DFT results

According to PBE+D3(BJ), a two-dimensional (2D) nanosheet of Ta2PdS6 (C2/m, no. 12) (2 ML) has a WF of 5.54 eV. At the DFT-PBE level, the (100) surface of CoPt2Ni3 (C2/m) (19.2 Å film) shows a WF of 5.14 eV. At the DFT-r2SCAN level, a thin (100)-oriented layer of tricopper antimonide (Cu3Sb) (~9 Å thick, outermost Cu replaced by Li) shows a WF of 3.63 eV. According to DFT-r2SCAN, Se substituting for S (next to 2 Hf and 2 Te) in a sheet of Hf2Te3S3 (8.33% Se) (remark: doubtful) has a WF of 4.88 eV. According to WC, a two-dimensional (2D) nanosheet of BC15 (middle dopant pair) (remark: doubtful) has a WF of 5.32 eV. According to optB86b-vdW, Co2HfSi2 (100) (I4/mmm, no. 139) (9.3-Å-thick slab) has a WF of 4.73 eV. In experiments on NiSi (Pnma), the work function is 4.82 eV. According to r²SCAN+rVV10, the (100) surface plane of nickel monosilicide (NiSi) (Pmmn, no. 59) (13.3-Å-thick slab) has a WF of 4.91 eV. According to DFT-PBEsol, the (110) surface plane of tantalum phosphide (TaP) (I41md, no. 109) (5.9-Å-thick slab) has a WF of 3.93 eV. According to DFT-PBEsol, the (001) surface of TiSe (Pnma) (9.3 Å film) has a WF of 4.05 eV. According to DFT-PBEsol, the (100) surface plane of tungsten digermanide (WGe2) (I4/mmm, no. 139) (6.7-Å-thick slab) has a WF of 4.66 eV. As measured, the (001) surface of Nb (Im-3m) has a work function of 4.02 eV (bcc, single crystal, (001) face). At the DFT-r2SCAN level, the (001) surface of Nb (Im-3m) (11.6 Å film) shows a WF of 3.49 eV. At the DFT-PBEsol level, ZrNi4As2 (001) (P42/mnm, no. 136) (3.7-Å-thick slab) shows a WF of 4.62 eV. According to DFT-PBEsol, Ni2Ga3 (0001) (P-3m1, no. 164) (9.8-Å-thick slab) has a WF of 4.41 eV. According to DFT-PBE, In2AgSn (110) (P4/mmm, no. 123) (9.4-Å-thick slab) has a WF of 4.06 eV. According to PBE+D3(BJ), MgLiBi (110) (F-43m, no. 216) (11.4-Å-thick slab) has a WF of 3.31 eV. According to DFT-PBEsol, the (010) surface of W3Mo2 (Fmmm) (4.5 Å film) has a WF of 4.63 eV. Experiment gives Al (Fm-3m) a work function of 4.08 eV (approximate, electrode metal). At the r²SCAN+D3(BJ) level, α-aluminum (311) (10.9-Å-thick slab) shows a WF of 4.34 eV. At the DFT-r2SCAN level, IrMoO5 (010) (Amm2, no. 38) (5.9-Å-thick slab) shows a WF of 5.63 eV. In experiments on TiSi2 (Fddd), the work function is 4 eV. At the DFT-r2SCAN level, the (010) surface of TiSi2 (Immm) (5.1 Å film) shows a WF of 4.27 eV. According to DFT-PBE, TiGeSb (100) (P4/nmm, no. 129) (7.4-Å-thick slab) has a WF of 4.27 eV. Measurements on Ti2O3 (R-3c) find a work function of 3.9 eV (single crystal, (10-12) face, UHV cleaved). According to DFT-r2SCAN, the (0001) surface of corundum-type Ti2O3 (R-3c) (7.0 Å film) has a WF of 3.33 eV. According to PBE+D3(BJ), Li3Al2 (0001) (R-3m, no. 166) (18.8-Å-thick slab) has a WF of 4.23 eV. According to DFT-PBEsol, B27 titanium monosilicide (100) (9.7-Å-thick slab) has a WF of 3.01 eV. At the DFT-PBEsol level, the (10-10) surface of alpha-Ta2C (P-3m1) (13.4 Å film) shows a WF of 3.71 eV. At the DFT-PBE level, MnCoPd2 (110) (Pmmm, no. 47) (6.7-Å-thick slab) shows a WF of 4.67 eV. According to DFT-r2SCAN, CaBi2 (001) (Cmcm, no. 63) (9.1-Å-thick slab) has a WF of 3.69 eV. At the revPBE+D3(BJ) level, a sheet of CuSe (P4/nmm) (2 layers) shows a WF of 5.31 eV. According to DFT-PBEsol, SnCd2Se2Te (11-20) (P-3m1, no. 164) (8.3-Å-thick slab) has a WF of 4.46 eV. According to DFT-r2SCAN, the (11-20) surface of millerite (NiS) (R3m) (9.4 Å film) has a WF of 5.39 eV. At the DFT-PBE level, Ir2B3 (100) (C2/m, no. 12) (15.7-Å-thick slab) shows a WF of 5.30 eV. In experiments on RuO2 (P42/mnm), the work function is 5.1 eV. At the DFT-PBEsol level, rutile-type ruthenium oxide (100) (4.5-Å-thick slab) shows a WF of 5.40 eV. According to DFT-PBE, SrPtIn2 (001) (Cmcm, no. 63) (8.0-Å-thick slab) has a WF of 3.64 eV.